First-principles data

intermetallic RhAl [Pm3̄m, no. 221], Ru solute, chemical-potential range limited by precipitation of the pure elements or by vacancies forming spontaneously, without other compounds as competing phases | optB86b-vdW on r2SCAN geometries (remark: the same calculation in r2SCAN missed its lab check; this route is in doubt) | activation energy for Al-vacancy-mediated diffusion at equilibrium under Rh-rich conditions, referenced to the most stable site 3.33 eV | equilibrium activation energy Q for diffusion via Al vacancies in the Al-rich limit, measured from its lowest-energy site 8.52 eV
gaseous SnH3(NEt2), name: (diethylamido)trihydridotin | G0W0@ωB97X-D3(BJ)//ωB97X-D3(BJ) | EB of occupied level 1 (numbered from the HOMO, degenerate levels grouped) 8.2 eV
the gas-phase oxidative addition Pt(CH3)2(CO) + SiH2Cl2 → Pt(SiH2Cl)(CH3)2Cl(CO) | transition-state theory with Eckart tunneling on ωB97M-V//ωB97X-D3(BJ) (remark: this method missed its lab check on rates; overstated, as the saddle lies below the reactants; may be far slower at low pressure) | decadic logarithm of the fraction of reactive collisions in the infinite-pressure limit at 100 °C -4.0 | decadic logarithm of the fraction of reactive collisions in the infinite-pressure limit at 200 °C -4.5 | decadic logarithm of the fraction of reactive collisions in the infinite-pressure limit at 300 °C -4.7 | decadic logarithm of the fraction of reactive collisions in the infinite-pressure limit at 400 °C -4.9
bare Cu2O(111), reaction TiCl4 → TiCl3* + Cl* (dissociative adsorption), 1.24 nm² cell | RPBE//r2SCAN+rVV10 (remark: not checked against measurements; includes a rearrangement of the surface; other bonds change too) | adsorption energy E_ads of the reactant (negative = exothermic) -1.31 eV
hydroxylated In₂O₃(111) (bixbyite) with 3.4 μ-OH per nm², reaction O-H* + SiH2Cl2 → O-SiH2Cl* + HCl (first ligand exchange), calculated in a cell of 1.78 square nanometers | r2SCAN+rVV10 (remark: the saddle covers only part of the step) | ZPE correction to the activation energy relative to the adsorbed state 0.00 eV | ΔE_ZPE of the TS, referenced to infinitely separated reactants 0.06 eV
m-phase Hf₀.₅Zr₀.₅O₂ (P21/c) containing scandium at 9.38% and phosphorus at 9.38% of all cations, fully relaxed, single Hf₁₃Zr₁₃Sc₃P₃O₆₄ SQS | DFT-HSE06 (remark: not checked against measurements) | calculated E_gap (counting any defect levels) 5.25 eV
amorphous gallium-zinc oxide (5:1 Ga:Zn), Ga atom (bonded to 5 O at 1.86 to 2.04 Å) (the lower in coupling of 2 such), non-defective cell, melt-quench realization 8 | HSE06 on r2SCAN geometries (remark: such values missed their lab check; a learned potential made the glass; the sign means little, as η is near 1) | ⁷¹Ga quadrupole coupling constant (C_Q) -16.7 MHz
bare Pt(111), surface Pt atom (bonded to H and 9 Pt; 0.1 Å above the adsorbate-free surface's top heavy atom) beside the adsorbed product of the step OH* → O* + H* (earlier: OH is adsorbed alone), coverage 0.94 per nm² | r2SCAN+rVV10 (remark: the program warned about the relaxation's electronic state; the product may have lower forms) | d(Pt–H) 1.54 Å | minimum bond distance r_min(Pt–Pt) 2.75 Å | longest Pt–Pt bond length 2.87 Å
O vacancy near the interface of SiO₂ on the polar faces of 4H-SiC, depth 5.0 Å from interface 1 into amorphous SiO₂, 4H-SiC Si face (0001) | HISS (remark: one site in one model; shallow levels aren't counted) | thermodynamically stable charge state with EF at the 4H-SiC valence band maximum 2 e | q(EF = EC), 4H-SiC 0.00 e
Ru on the Si site at the (113) twin boundary in C54 TiSi₂, Si replaced by the solute 1.2 Å from the plane of the boundary, one solute every 0.72 nm², axes a, b, c in order of increasing length | DFT-r2SCAN (remark: not checked against measurements) | E_seg vs. substitutional solute in bulk TiSi₂ (E_seg < 0: segregation favored) -1.68 eV
individual Re atom on the (0001) surface of Co | transition-state theory on RPBE (remark: the same calculation in r2SCAN+rVV10 missed its lab check on barriers) | per-path rate constant for hopping in the lowest-barrier direction at 25 °C 6.8e+07 s⁻¹ | per-path rate constant for hopping in the lowest-barrier direction at 100 °C 5.8e+08 s⁻¹ | per-path rate constant for hopping in the lowest-barrier direction at 250 °C 6.7e+09 s⁻¹ | per-path rate constant for hopping in the lowest-barrier direction at 400 °C 2.6e+10 s⁻¹
GaN(0001), with three F for every four top Ga atoms, reaction GaBr2* + F* + HBr(g) → GaBr3* + HF(g) at a top Ga atom (originally bonded to 3 N and 3 F), 1.40 nm² cell | r2SCAN+rVV10 (remark: not checked against measurements; a state may be metastable; the polar slab has an unscreened field) | ligand uptake energy (negative = exothermic) -0.49 eV
the reaction Hf(MeCp)(NH3)* → Hf(MeCp)(NH2)* + H* on Hf/N-terminated HfN(100) | RPBE//rev-vdW-DF2 (remark: this method puts whole depositions too far uphill) | reaction energy E_rxn, non-interacting separate adsorbates -1.93 eV
clean c(4×4)β-reconstructed AlAs(001) surface, reaction AsH3(g) → AsH2* + H* (dissociative adsorption) at the two atoms of one dimer (bare As and bare As), middle dimer of its block, 1.28 nm² cell | r2SCAN+rVV10 (remark: other bonds change too) | ZPE contribution to the product energy relative to the separated reactants 0.03 eV
β-ZrF₄(100) plus one ZrF₄ formula unit, ligand transfer F* + NbCl5 → Cl* + NbFCl4, which hands Cl to the added Zr atom (originally bonded to 6 F), simulation cell with a 1.54 nm² cross-section parallel to the surface | HSE06-D3(BJ)//r2SCAN+rVV10 (remark: not checked against measurements) | E_ads before reaction (negative = bound) -1.04 eV | overall reaction energy, separated reactants to separated products 0.06 eV | energy change from the separated reactants to the products as adsorbed, desorption not included -1.09 eV | desorption energy of the product molecule 1.15 eV
one Br atom + pristine 1L-WS₂ (1H phase, no substrate), permeation TS | r2SCAN+rVV10 (remark: bonds of the sheet break open; new bonds form within the sheet) | distance from the midplane of the sheet 0.03 Å | Bader charge on Br -0.38 e | PAW-sphere magnetic moment of Br 0.02 μB | shortest distance between the guest Br and the W atoms of the sheet 2.31 Å | maximum displacement of the membrane atoms 1.38 Å | E_def(sheet) 9.56 eV